Simulation summary

| Formula | Case | Theory | Remark | Result |
|---|---|---|---|---|
| a-InGaZnO4 (low density, 4.75 g/cc) | Ga atom (bonded to 4 O; 3.20 Å from the defect) at an O vacancy holding two H (charge 0; as two H on metals; the missing O was bonded to 2 In, 1 Ga and 1 Zn; nearest metals Zn at 2.0 Å, Ga at 2.4 Å, In at 2.5 Å, In at 2.5 Å and Ga at 3.3 Å) | HSE06 on r2SCAN geometries | such values missed their lab check; a learned potential made the glass | ⁷¹Ga C_Q -19.7 MHz |
| HF adsorbed on the Ir(111) surface | - | RPBE//rev-vdW-DF2 | the same calculation in rev-vdW-DF2 missed its lab check | surface binding energy of the adsorbate, E_b (negative if bound) -0.03 eV |